DFT results

the TiN gate on 2.4 nm HfO2 with a 0.5 nm SiO2 interfacial layer and an oxygen plane incorporating 2 C and 1 N was studied in PBE, where its ideal work of adhesion equals 8.23 J/m².
Within PBE, the type-B NiSi2/Si interface with Ir first and a doping concentration of 3 × 10²⁰ cm⁻³ is found to have an ideal work of adhesion of 2.37 J/m².
the MoC electrode on the HfO2/SiO2 bilayer (2.2 nm/1 nm) with 1 tantalum and 3 titanium atoms at the contact plane and 2 yttrium atom(s) at the cap plane was studied in PBE, where its ideal work of adhesion equals 5.26 J/m².